DFT results

When the (20-23) surface plane of Th2NiP2 (#194) (non-spin-polarized) is calculated with DFT (r2SCAN), the surface energy γ is 1.54 J m⁻².
When CdZn2Te2Se (#9) is calculated with HSE06+D3, the computed smallest valence-to-conduction band separation at the same k-point is 1.97 eV, the computed energy gap including spin-orbit interaction is 1.75 eV, the mass per unit volume is 5.84 g/cm^3 and the decomposition energy (negative if stable) is 25 meV per atom.